Computed values

| Compound | Symmetry | Case | Method | Computed Eg [eV] | experimental value |
|---|---|---|---|---|---|
| MgYCuP2 | P3m1, No. 156 | (11-20) facet, 16.0-Å-thick slab | rVV10 | 0.59 | - |
| Zr4NbC4 | - | (001) thin film, roughly 9 angstroms thick, using the ordered phase's crystallographic axes | vdW-DF3-opt1 | 0.00 | - |
| Y4CoAg | C2/c, No. 15 | (001) facet, 11.6-Å-thick slab | HSE06 | 0.00 | - |
| Y2Hf2N3 | C2/m, No. 12 | (001) facet, 16.4-Å-thick slab | LDA | 0.00 | - |
| Co4Zn | I4/m, No. 87 | - | HSE06 | 0.00 | - |
| scrutinyite (PbO2) | - | (010) facet, 8.9-Å-thick slab | HSE12s | 1.48 | bulk PbO2 (β, P42/mnm): optical gap = 1.7 eV |
| V4W5 | C2/m, No. 12 | - | HSE12s | 0.00 | - |
| V4AgTe8 | F-43m, No. 216 | (001) facet, 10.9-Å-thick slab | HSE06 | 0.00 | - |
| Hg5Se2Te3 | Imm2, No. 44 | - | r2SCAN | 0.00 | - |
| Co5Pd2 | C2/m | (100) surface, 8.4 Å film | MGGAC | 0.00 | - |
| TiTaMo3 | Fmm2, No. 42 | (100) facet, 9.5-Å-thick slab | r2SCAN+SOC | 0.00 | - |
| IrTe5 | - | (010) film, about 8 Å thick, with S for the outermost Te | HSE06 | 0.00 | - |